First-principles data

r²SCAN+rVV10 gives trigonal Sb2Te(0001) on a pyrochlore-type lanthanum zirconate (110) substrate a shortest distance across of 3.17 Å and an interface dipole of 0.16 eV.
r²SCAN+rVV10 predicts that fluorite-type PtIn2(110) on a titanium dioxide (110) [P42/mnm] substrate has a shortest distance across of 2.33 Å and an interface dipole of -0.67 eV.
r²SCAN+rVV10 gives Pnma Ru4Si3(001) on Fm-3m CeO2(110) a shortest distance across of 1.69 Å and an interface dipole of 1.40 eV.
r²SCAN+rVV10 predicts that Cmcm Pd3S(110) on F-43m GaN(110) has a shortest distance across of 2.10 Å and an interface dipole of 0.02 eV.